Calculated properties

a free-standing (112) film of 8 cation layers cut from tetragonal (P42/nmc) ZrO2, indexed on a 3.6 × 3.6 × 5.2 Å cell, at +3% biaxial strain, bare | r2SCAN on r2SCAN+rVV10 geometries (remark: not checked against measurements) | E_bulk(parent crystal, same strain) − E_bulk(monoclinic P21/c, unstrained) 117.4 meV per cation
a free-standing (100) film of 6 cation layers cut from non-polar orthorhombic (Pbcn) Hf0.5Zr0.5O2, indexed on a 4.9 × 5.7 × 5.2 Å cell, Hf and Zr in alternate planes, at -1.5% biaxial strain, bare | one-shot HSE06 on r2SCAN+rVV10 orbitals and geometries (remark: not checked against measurements) | E_bulk(parent crystal, same strain) − E_bulk(monoclinic P21/c, unstrained) 97.2 meV per cation
unsupported (101) nanosheet comprising 8 cationic layers of orthorhombic Pca21-HfO2, unpassivated film, in-plane lattice biaxially strained by +1.5%, c is the polar axis | r2SCAN+rVV10 (remark: not checked against measurements) | E_bulk(parent crystal, same strain) − E_bulk(monoclinic P21/c, unstrained) 63.3 meV per cation